r2SCAN+rVV10 run on Co1 W1 (Pmma, #51), +1.5% biaxial strain in the (001) plane, other dimensions held finished: density of states within about 0.2 eV of the Fermi level = 0.838 states/eV per atom, mean Fermi velocity = 3.885 10⁵ m/s, energy relative to the unstrained cell = 12.66 meV/atom, mean in-plane stress, positive in tension = 10.39 GPa
HSE06 run on Br3 Cs2 K1 (P-3m1, #164) finished: lattice constant a = 5.022 Å, lattice constant c = 12.40 Å, density = 3.338 g/cm³, mean distance to the nearest neighbour = 3.526 Å